[HSE] Pd2Pt5Zn in Pbam, orthorhombic, Mn substitutional on Pt (site 3 of 3), 5% Mn: spin polarization ratio near the Fermi energy = -24.30 %, largest atomic spin magnetic moment = 4.375 μB
[r²SCAN] Al4NP2Sb in Pmm2, orthorhombic: average volume per atom = 19.0 A^3/atom
[r²SCAN] NiPd7 in Fm-3m, cubic, neutral Pd vacancy (next to 2 Ni and 10 Pd), 32-atom cell, Ni-rich (remark: doubtful: the cells may be in different spin or electronic states, so their differences needn't come from the stated change): E_f = 0.93 eV
[optPBE-vdW] GeSeTe in P21/m, sheet, 2 layers: DOS near EF (about ±0.2 eV) = 0.044 states/eV per atom